DFT results

Formula & Space group & Theory & Enthalpy of formation [eV per atom] \\
\hline
LaAl2C2 & No. 164 & DFT-r2SCAN & -0.35 \\